First-principles data

* CrMo2WPt4Pd4 (Pmm2): MS1 (remark: doubtful: it includes the strain energy of another functional's geometry) mixing energy relative to MoWPt2Pd2 and CrMoPt2Pd2 in the Pmm2 structure -41.93 meV atom⁻¹